Simulation summary

We ran DFT (r2SCAN) on Nb6 Ni1 Ru1 in I4/mmm and found that its electrons per atom (filled shells, Nb 4d) is 4.2, its band centre from the Fermi level (filled shells, Nb 4d) is -2.24 eV, its electrons per atom (filled shells, Ni 3d) is 8.8, its band centre from the Fermi level (filled shells, Ni 3d) is -2.23 eV, its electrons per atom (filled shells, Ru 4d) is 7.3 and its band centre from the Fermi level (filled shells, Ru 4d) is -3.04 eV.

We ran DFT (r2SCAN) on K4 O4 Pd1 in I4/m and found that its magnetisation is 0.14 T and its spin polarisation at Fermi level is -100 %.